{"compound": "Ta solute at the Σ17 (530)[001] symmetrical tilt GB in bcc Mo", "system": "one solute atom per 0.87 nm²", "method": "DFT-PBEsol", "remark": "the same calculation in r2SCAN missed its lab check", "ΔE_seg for the most stable segregation site, bulk Mo substitutional reference (negative = attractive) [eV]": -0.08}
{"compound": "amorphous WO3 slab with a surface OH density of 4.1 per nm², modeling the native oxide on tungsten", "system": "full inhibitor layer of bis(dimethylamino)dimethylsilane (bound by SiMe2(NMe2)2 + 2 H* → SiC4H13N* + C2H7N), 1.46 nm² cell, 2.0 molecules per nm²", "method": "r2SCAN+rVV10", "remark": "one patch of a glass that a learned potential made; the first product reacted further", "highest occupied level of the slab relative to vacuum [eV]": -5.32, "E_LUMO of the slab relative to E_vac [eV]": -2.69}
{"compound": "reaction CHC(O)O* + O* → CC(O)O* + OH* on the Ru(10-15) surface", "method": "harmonic transition-state theory on rev-vdW-DF2", "remark": "this method missed its lab check on barriers", "lg(k_f/s⁻¹) at 200 °C, site-normalised, unit coverages": -3.3, "lg(k_f/s⁻¹) at 300 °C, site-normalised, unit coverages": -0.4, "lg(k_f/s⁻¹) at 400 °C, site-normalised, unit coverages": 1.7, "log10 of the reverse reaction rate per site in s⁻¹ at unit coverages and 300 °C": -2.9}
{"compound": "CH4/a-SiO2 (dried surface, strained exposed Si, 1.4 free OH nm⁻²)", "system": "coverage 0.69 per nm², intact", "method": "rev-vdW-DF2//r2SCAN+rVV10", "remark": "the same calculation in r2SCAN+rVV10 missed its lab check; one small patch, and a learned potential made the glass; the surface is metastable, as it has a lower form", "binding energy to the surface (negative if bound) [eV]": -0.23}
{"compound": "Si", "system": "Au–F defect pair (Au_Si–F_i), charge 0, spin 1, about Cs symmetry, nucleus: Si with 4 Si at 2.34 to 2.36 Å, 3.74 Å from the atom with the most spin", "method": "DFT-HSE06", "remark": "the ground state is unsure", "∫(ρ↑ − ρ↓) dV over the atom's Voronoi cell [electrons]": 0.043, "atomic s spin population ρ_s (PAW sphere) [electrons]": 0.004, "p-projected spin magnetization within the atom's PAW sphere [electrons]": 0.015, "d-orbital spin population in the atom's PAW sphere [electrons]": 0.001}
{"compound": "RP-phase Ca3Ti2O7", "system": "(001) film at +2% biaxial strain, space group Cmc21", "method": "HSE06 on r2SCAN+rVV10 geometries", "remark": "not checked against measurements", "calculated band gap [eV]": 4.15}
{"compound": "additional Co atom in F-doped silica glass (SiOF) with 7% F", "system": "charge +1, mean over cells", "method": "HSE06 on r2SCAN geometries", "remark": "not checked against measurements; the glass is a bond-switching model", "migration barrier over 10 Å from the lowest-energy site [eV]": 0.57}
{"compound": "RuO4 + CH3OH → RuO3(CH3O)(OH) (addition, gas phase)", "method": "transition-state theory with Eckart tunneling on PBE0-D3(BJ)//ωB97X-D3(BJ)", "remark": "not checked against measurements; may be far slower at low pressure", "log₁₀[k_∞(100 °C)/(cm³ molec⁻¹ s⁻¹)]": -28.6, "log₁₀[k_∞(200 °C)/(cm³ molec⁻¹ s⁻¹)]": -25.4, "log₁₀[k_∞(300 °C)/(cm³ molec⁻¹ s⁻¹)]": -23.3, "log₁₀[k_∞(400 °C)/(cm³ molec⁻¹ s⁻¹)]": -21.8}
{"compound": "a free-standing (100) film of 7 cation layers cut from polar orthorhombic (Pmn21) HfO2", "system": "indexed on a 3.4 × 5.1 × 3.8 Å cell, bare", "method": "r2SCAN+rVV10", "remark": "not checked against measurements; it may have no barrier to the lower form; only metastable", "mean cation–anion bond length in cation layer 1 (numbered from the surface, average of the two faces) [Å]": 2.045, "mean cation–anion bond length in cation layer 2 (numbered from the surface, average of the two faces) [Å]": 2.134, "mean cation–anion bond length in cation layer 3 (numbered from the surface, average of the two faces) [Å]": 2.120, "mean cation–anion bond length in cation layer 4 (numbered from the surface, average of the two faces) [Å]": 2.136}
{"compound": "amorphous In-Ga-Zn-O (In:Ga:Zn = 1:1:2)", "system": "O atom (bonded to 1 In, 1 Ga and 1 Zn at 1.85 to 2.13 Å), defect-free, quenched sample 3", "method": "HSE06 on r2SCAN geometries", "remark": "such values missed their lab check; a learned potential made the glass", "¹⁷O quadrupole coupling constant (C_Q) [MHz]": 4.54}
{"compound": "fluorinated rutile GeO2(110), with 5.6 terminal F and 5.6 bridging F per nm²", "system": "band of the skeletal bend at Ge bonded to two F and four O (mixed with the symmetric Ge-F stretch of F bonded to two Ge; 3 modes per cell), 1.1 nm² cell", "method": "r2SCAN+rVV10", "remark": "not checked against measurements", "infrared intensity per cell for polarization perpendicular to the surface [km/mol]": 74}
{"compound": "Ge(100)-(2×1):H with one H per dimer atom", "system": "reaction Ge-H* + SiH3Cl → Ge-SiH2Cl* + H2, 1.28 nm² cell, gas at 10 Pa", "method": "transition-state theory on r2SCAN+rVV10", "remark": "this method missed its lab check on sticking probabilities; with estimated vibrations", "log10 of the net rate per site in s⁻¹ at 150 °C, ignoring competing reactions": -18.5, "log10 of the net rate per site in s⁻¹ at 250 °C, ignoring competing reactions": -14.8, "log10 of the net rate per site in s⁻¹ at 350 °C, ignoring competing reactions": -12.2, "log10 of the net rate per site in s⁻¹ at 450 °C, ignoring competing reactions": -10.3}
{"compound": "InGaZnO4 (amorphous, quench rate = 270 K/ps)", "system": "Ga atom (bonded to 4 O; 2.54 Å from the defect) at interstitial H (charge -1; as H on metal; nearest metals Ga at 1.7 Å, In at 2.3 Å, Ga at 2.5 Å, Ga at 2.6 Å and Zn at 3.1 Å)", "method": "LAK on r2SCAN geometries", "remark": "such values missed their lab check; a learned potential made the glass; usually not the lowest form at this charge", "C_Q (e²qQ/h) of ⁷¹Ga [MHz]": -11.6}
{"compound": "fluorosilicate glass (SiOF) with 7 atomic percent fluorine (model composition Si36F8O68)", "system": "one NH3 molecule", "method": "r2SCAN on r2SCAN+rVV10 geometries", "remark": "not checked against measurements; the glass is a bond-switching model; in some cells a lower path may be missing", "median of E_TS − E_gas for permeation over 5 cells (TS: highest point of the easiest path through the glass, gas: free-gas reference state) [eV]": 0.43, "median E_a for diffusion (highest transition state on the easiest route through the glass vs. the most stable site, n = 5 cells) [eV]": 0.72}
{"compound": "non-defect O atom near the interface of a-InGaZn4O7 with an a-HfO2 overlayer", "system": "1.8 Å into the amorphous InGaZn4O7 from interface 1, total charge +1, reaction: O-H → H on another O, sought towards the channel's middle", "method": "HISS + transition-state theory with a kT/h prefactor", "remark": "one path at one site in one model; not checked against measurements", "decadic logarithm of the forward rate constant in 1/s, corrected for zero-point energy, at 125 °C": 9.7, "decadic logarithm of the forward rate constant in 1/s, corrected for zero-point energy, at 400 °C": 11.2}
{"compound": "amorphous Si2N2O (1.7 NH2/nm², 3.4 OH/nm², 3.4 NH/nm²)", "system": "reaction N-H* + Si3H8 → N-SiH2(SiH3)* + SiH4, 1.18 nm² cell, gas at 10 Pa", "method": "transition-state theory on rev-vdW-DF2//r2SCAN+rVV10", "remark": "this method missed its lab check on sticking probabilities; its edge-sharing tetrahedra may be unusually reactive; one patch of a glass that a learned potential made; the slab has a lower form; with estimated vibrations", "log10 of the net rate per site in s⁻¹ at 150 °C, ignoring competing reactions": -14.6, "log10 of the net rate per site in s⁻¹ at 250 °C, ignoring competing reactions": -12.0, "log10 of the net rate per site in s⁻¹ at 350 °C, ignoring competing reactions": -10.3, "log10 of the net rate per site in s⁻¹ at 450 °C, ignoring competing reactions": -9.0}
{"compound": "GaN", "space_group": "#216", "system": "(112) antiphase boundary, after sliding sideways from the ideal structure, mean of two inequivalent boundaries", "method": "LDA on r2SCAN geometries", "remark": "not checked against measurements; the two boundaries charge each other, so it depends on their spacing", "fault energy per unit area [mJ/m²]": 3787}
{"compound": "F_O in amorphous In-Ga oxide (In:Ga = 1:2)", "system": "at an O site originally bonded to Ga at 1.94 Å, Ga at 1.97 Å, In at 2.19 Å, Fermi level at the conduction band minimum, against ½F2 and ½O2", "method": "DD-PBE0", "remark": "a learned potential made the glass; not checked against measurements; one site in one model", "charged-state formation energy (q = +1) [eV]": -0.85}
{"compound": "MoP", "space_group": "P-6m2", "system": "dissolved Al, rich limits set by the pure elements or spontaneous vacancies, ignoring other compounds", "method": "PBEsol on r2SCAN geometries", "remark": "the same calculation in r2SCAN missed its lab check; this route is in doubt", "activation energy for Mo-vacancy-mediated diffusion at equilibrium under Mo-rich conditions, referenced to the most stable site [eV]": 8.28, "equilibrium activation energy for diffusion by the Mo vacancy mechanism, relative to its most stable site (P-rich limit) [eV]": 4.70}
{"compound": "a-Al2O3", "system": "one He atom", "method": "transition-state theory on r2SCAN on r2SCAN+rVV10 geometries", "remark": "not checked against measurements; a learned potential made the glass; uncertain by an order of magnitude or more; a real film may be far more permeable", "base-10 logarithm of the dilute-gas permeability P in mol/(m s Pa) at 25 °C, median across 5 cells": -41.6, "base-10 logarithm of the dilute-gas permeability P in mol/(m s Pa) at 200 °C, median across 5 cells": -31.2, "base-10 logarithm of the dilute-gas permeability P in mol/(m s Pa) at 400 °C, median across 5 cells": -26.0}
{"compound": "polar o-phase (Pca21) ZrO2 (110) film with 12 layers of metal ions and vacuum on both sides", "system": "polar axis c, bare", "method": "r2SCAN+rVV10", "remark": "not checked against measurements; the k-mesh can miss a band edge", "ionization energy averaged over both surfaces [eV]": 5.82, "electron affinity χ (two-surface average) [eV]": 1.84, "calculated band gap (counting any surface states) [eV]": 3.98}
{"compound": "beta-Si3N4", "space_group": "P63/m", "system": "Ir on Si's site, net spin 0 μB at charge +1 and 1 μB at charge 0", "method": "DD-r2SCAN", "remark": "such values missed their lab check", "vertical luminescence energy for conduction-band electron capture, initial defect charge +1 [eV]": 4.09, "E_abs for electron photoemission to the conduction band from q = 0 (vertical) [eV]": 5.67, "E_em for hole capture at q = 0 (vertical, if radiative) [eV]": 1.28, "vertical excitation energy from the VBM to the defect level, initial charge state +1 [eV]": 2.87}
{"compound": "CH3CHCH2N(CH3)CH3(ads) → CH3CHCHN(CH3)CH3(ads) + H(ads) on NiSi(111) with mixed Ni/Si termination", "method": "harmonic transition-state theory on r2SCAN+rVV10//rev-vdW-DF2", "remark": "the same calculation in rev-vdW-DF2 missed its lab check on barriers; the barrier may be too low, as DFT didn't follow the whole path", "log10(k_1/s⁻¹), forward step, T = 200 °C": 1.7, "log10(k_1/s⁻¹), forward step, T = 300 °C": 4.0, "log10(k_1/s⁻¹), forward step, T = 400 °C": 5.6, "log10 of the reverse reaction rate per site in s⁻¹ at unit coverages and 300 °C": 1.2}
{"compound": "the gas-phase dissociative ionization e⁻ + LaMeCl2 → LaMeCl⁺ + Cl + 2 e⁻", "method": "B2GP-PLYP-D3(BJ)//ωB97X-D3(BJ)", "remark": "not checked against measurements", "E_th (thermochemical, 0 K) [eV]": 10.86}